Computed values

Ba3Ta6Si4O26 [P-62m, no. 189], V(Si) (q = 0), μ_Si at the Si-rich limit by DFT (r2SCAN) => change of net moment 0.0 μB